Simulation summary

Calculations on MnFe4Co2 [Fmm2, no. 42] with MEAM (force field) yield a bulk modulus K of 186 GPa.